Calculated properties

Crystal	Symmetry	Theory	Remark	Highest zone-center phonon [cm-1]
Pb5S3SeTe	No. 44	GGA-PBEsol	without LO-TO splitting	212